Calculated properties

Compound	Space group	Theory	Remark	Energy of mixing from CaMg3O4 and CaCd3O4 in the Cmmm structure [meV/atom]
CaMg2CdO4	Cmmm	LDA	doubtful: it includes the strain energy of another functional's geometry	85.27